DFT results

According to HISS, Ca2BN2F (001) (Pnma, #62) (5.0-Å-thick slab) has an electron affinity (EA) of 2.0 eV. At the HLE17 level, Be2MgS3 (010) (Cc, #9) (10.9-Å-thick slab) shows an electron affinity (EA) of 3.0 eV. At the r²SCAN level, InKS (001) (Cmcm, #63) (9.0-Å-thick slab) shows an electron affinity (EA) of 2.6 eV. At the SCAN+rVV10 level, ZnCdMgSe3 (010) (Imm2, #44) (4.2-Å-thick slab) shows an electron affinity (EA) of 3.6 eV.